Calculated properties

Compound, Symmetry, Case, Theory, Remark, Average DOS within approximately ±0.2 eV of the Fermi level [states/eV per atom]
Ti3VC4, "Pm-3m, No. 221", -, WC, -, 0.301
Co3Pd2Ge2Si3, Cmmm, on the lattice of Ru3Pd2Ge2Si3, DFT-PBEsol, doubtful, 0.722
NaInB2C2, P-3m1, at 3 GPa, DFT (LDA), -, 0.227
Pb2NbSnO6, "P4/mmm, No. 123", -, DFT (LDA), -, 0.364